Calculated properties

| Compound | Case | Method | Remark | Result |
|---|---|---|---|---|
| bare Ru(10-10) | inhibitor layer of aniline (bound by aniline → C6H6N* + ½ H2), 0.92 nm² cell | optB88-vdW//r²SCAN+rVV10 | r2SCAN+rVV10 missed its lab check on layers' densities and losses; its electronic state is in doubt; this form may be reached only by further steps | saturation density of molecules, until sites are exhausted or further molecules bind over 2.0 eV more weakly than the first 3.3 molecules per nm² |
| clean TiN(100) surface | inhibitor layer of benzoic acid (bound by PhCOOH → C7H5O2* + ½ H2), A = 1.78 nm² per cell | RPBE//r²SCAN+rVV10 | r2SCAN+rVV10 missed its lab check on layers' densities and losses; its electronic state is in doubt | saturation density of molecules, until sites are exhausted or further molecules bind over 1.8 eV more weakly than the first 4.5 molecules per nm² |
| amorphous HfO2 with 6.7 OH per nm² | inhibitor layer of 1-octanethiol (bound by OctSH + OH* → C8H17S* + H2O), 1.19 nm² cell | r²SCAN+rVV10 | this method missed its lab check on layers' densities and losses; one patch of a glass that a learned potential made; the full layer is unfavourable at 200 °C and 100 Pa | saturation density of molecules, until sites are exhausted or further molecules bind over 0.7 eV more weakly than the first 4.2 molecules per nm² |
| clean NiAl(110) surface | inhibitor layer of butanethiol (bound by BuSH → C4H9S* + ½ H2), A = 0.92 nm² per cell | RPBE//r²SCAN+rVV10 | r2SCAN+rVV10 missed its lab check on layers' densities and losses | saturation density of molecules, until sites are exhausted or further molecules bind over 0.9 eV more weakly than the first 4.3 molecules per nm² |
| bare WC(0001), W termination | inhibitor layer of (dimethylamino)trimethylsilane (bound by SiMe3(NMe2) → SiC4H12N* + CH3*), A = 0.88 nm² per cell | optB88-vdW//r²SCAN+rVV10 | r2SCAN+rVV10 missed its lab check on layers' densities and losses; another form of the layer is likelier; sensitive to the site; this form may be reached only by further steps | saturation density of molecules, until sites are exhausted or further molecules bind over 1.0 eV more weakly than the first 1.1 molecules per nm² |
| bare (110) face of molybdenum | inhibitor layer of (dimethylamino)dimethyl(3,3,3-trifluoropropyl)silane (bound by SiMe2(C2H4CF3)(NMe2) → SiC7H15NF3* + ½ H2), A = 1.54 nm² per cell | optB88-vdW//r²SCAN+rVV10 | r2SCAN+rVV10 missed its lab check on layers' densities and losses | saturation density of molecules, until sites are exhausted or further molecules bind over 1.1 eV more weakly than the first 2.0 molecules per nm² |
| bare (111) face of iridium | inhibitor layer of butanethiol (bound by BuSH → C4H9S* + ½ H2), A = 1.59 nm² per cell | r²SCAN+rVV10 | this method missed its lab check on layers' densities and losses | saturation density of molecules, until sites are exhausted or further molecules bind over 1.9 eV more weakly than the first 5.7 molecules per nm² |
| bare TaN(100), cubic phase, distorted | inhibitor layer of (dimethylamino)trimethylsilane (bound by SiMe3(NMe2) → SiC5H14N* + ½ H2), A = 1.54 nm² per cell | optB88-vdW//r²SCAN+rVV10 | r2SCAN+rVV10 missed its lab check on layers' densities and losses; its electronic state is in doubt | saturation density of molecules, until sites are exhausted or further molecules bind over 0.7 eV more weakly than the first 1.9 molecules per nm² |